DFT results

ordered LaIr2In0.5Ga1.5 [No. 115] was studied in r²SCAN, where its electronic density of states at the Fermi level N(EF) equals 0.39 per eV per atom.
Within r²SCAN, Nb5Ru6Ge [No. 71] is found to have an electronic density of states at the Fermi level N(EF) of 0.76 per eV per atom.
Within r²SCAN, Ca2Rh3In [No. 166] is found to have an electronic density of states at the Fermi level N(EF) of 0.52 per eV per atom.
CaEu2AsCl3 [P4/mmm] was studied in r²SCAN+rVV10, where its electronic density of states at the Fermi level N(EF) equals 0.061 per eV per atom.
NbPdGe [No. 62] was studied in r²SCAN, where its electronic density of states at the Fermi level N(EF) equals 0.56 per eV per atom.
Within r²SCAN, Ca2CoNi2As3 [No. 71] is found to have an electronic density of states at the Fermi level N(EF) of 0.49 per eV per atom.
NiRh2Pt [No. 119] was studied in r²SCAN, where its electronic density of states at the Fermi level N(EF) equals 1.23 per eV per atom.
Within r²SCAN, MgMnVS4 [Imm2] is found to have an electronic density of states at the Fermi level N(EF) of 0.37 per eV per atom.
Within r²SCAN, Ba2PdPtCu6 [No. 166] is found to have an electronic density of states at the Fermi level N(EF) of 0.085 per eV per atom.
Within r²SCAN, Mg6PdSb2 [No. 189] is found to have an electronic density of states at the Fermi level N(EF) of 0.44 per eV per atom.
Within r²SCAN, Sc5Ga4 [No. 12] is found to have an electronic density of states at the Fermi level N(EF) of 0.61 per eV per atom.
CaPt5Si2 [No. 71] was studied in r²SCAN, where its electronic density of states at the Fermi level N(EF) equals 0.31 per eV per atom.
Within r²SCAN, TiMnCoGa [No. 47] is found to have an electronic density of states at the Fermi level N(EF) of 0.27 per eV per atom.
HfRu2Zn [No. 123] was studied in r²SCAN, where its electronic density of states at the Fermi level N(EF) equals 0.77 per eV per atom.
Within r²SCAN, Cu2ZnGa [No. 59] is found to have an electronic density of states at the Fermi level N(EF) of 0.22 per eV per atom.
Ag5Ge2Te7 [No. 5] was studied in r²SCAN+rVV10, where its electronic density of states at the Fermi level N(EF) equals 0.40 per eV per atom.